Calculated properties

formula  case  theory  remark  result
non-crystalline SiC hydrogenated to 42 at.% H (cell formula Si40C44H60)  reaction Si-H + NH3 → Si-NH2 + H2 of one molecule with one Si-H bond, at one 1.5 Å bond picked for a low transition state, with the attacked Si bonded to 1 H and 3 C, and the leaving H to 1 Si, with the molecule beside it, before it reacts  r2SCAN+rVV10  the glass is a bond-switching model  q_Bader(attacked Si) 2.71 e; Bader charge q(H) of the leaving atom -0.67 e; Bader charge of the nitrogen from the molecule -1.20 e; Bader effective charge of the H atom that undergoes transfer 0.40 e
organosilicate glass (SiCOH) with CH3/Si = 2/3 (Si27C18O45H54 model)  reaction Si-CH3 + HCl → Si-Cl + CH4 of one molecule with one Si-CH3 bond, after reaction at one Si–C bond (1.83 Å) chosen for its low-lying transition state, where the attacked Si had 3 O and 1 C neighbors and the leaving C had 3 H and 1 Si, at 111°, 111° and 111° to the bond  r2SCAN+rVV10  the glass is a bond-switching model  q_Bader(attacked Si) 3.20 e; Bader charge of the chlorine from the molecule -0.76 e
hydrogenated amorphous silicon, with 10% H (modelled as H12Si108)  reaction Si-H + HF → Si-F + H2 of one molecule with one Si-H bond, at one 1.49 Å bond picked as typical, with the attacked Si bonded to 2 H and 2 Si, and the leaving H to 1 Si, at the transition state  r2SCAN+rVV10  a learned potential made the glass  q_Bader(attacked Si) 1.14 e; Bader charge q(H) of the leaving atom -0.49 e; Bader charge of the fluorine from the molecule -0.78 e; Bader effective charge of the H atom that undergoes transfer 0.44 e
hydrogenated amorphous silicon carbonitride (SiCN:H) with 39% H (modelled as Si36N22C28H54)  reaction Si-N + HBr → Si-Br + H-N of one molecule with one Si-N bond, at one 1.76 Å bond picked as typical, with the attacked Si bonded to 1 H, 1 N and 2 C, and the leaving N to 3 Si at angles of 106° and 117° to the bond, at the transition state  r2SCAN+rVV10  the glass is a bond-switching model; the highest of 2 saddles  q_Bader(attacked Si) 2.83 e; Bader charge q(N) of the leaving atom -2.23 e; Bader charge of the bromine from the molecule -0.33 e; Bader effective charge of the H atom that undergoes transfer 0.26 e
SiO2 with an amorphous structure  reaction Si-O + H2 → Si-H + H-O of one molecule with one Si-O bond, at one 1.64 Å bond picked for a low product, with the attacked Si bonded to 4 O, and the leaving O to 2 Si at an angle of 157° to the bond, with the molecule beside it, before it reacts  r2SCAN+rVV10  a learned potential made the glass  q_Bader(attacked Si) 3.26 e; Bader charge q(O) of the leaving atom -1.64 e; net atomic charge of the molecule's attacking H from Bader analysis -0.01 e; Bader effective charge of the H atom that undergoes transfer 0.01 e
fluorosilicate glass (SiOF) with 7% F (modelled as Si36F8O68)  reaction Si-O + HCl → Si-Cl + H-O of one molecule with one Si-O bond, at one 1.6 Å bond picked as typical, with the attacked Si bonded to 3 O and 1 F, and the leaving O to 2 Si at an angle of 136° to the bond, at the transition state  r2SCAN+rVV10  the glass is a bond-switching model; the highest of 2 saddles  q_Bader(attacked Si) 3.24 e; Bader charge q(O) of the leaving atom -1.54 e; Bader charge of the chlorine from the molecule -0.70 e; Bader effective charge of the H atom that undergoes transfer 0.64 e
organosilicate glass (SiCOH) with one methyl group to three Si (modelled as Si30C10O55H30)  reaction Si-O + HCl → Si-Cl + H-O of one molecule with one Si-O bond, at one 1.65 Å bond picked for a low transition state, with the attacked Si bonded to 3 O and 1 C, and the leaving O to 2 Si at an angle of 122° to the bond, with the molecule beside it, before it reacts  r2SCAN+rVV10  the glass is a bond-switching model  q_Bader(attacked Si) 3.15 e; Bader charge q(O) of the leaving atom -1.62 e; Bader charge of the chlorine from the molecule -0.36 e; Bader effective charge of the H atom that undergoes transfer 0.34 e